Simulation summary

Ti₅Co₄Al (#123); EAM (force field) (remark: doubtful: it relaxed to a cell whose proportions differ from the given one's by over 8%; without LO-TO splitting); ω_max(Γ): 299 cm^-1
Ti₂ScN (#166); DFT-PBEsol (remark: without LO-TO splitting); ω_max(Γ): 567 cm^-1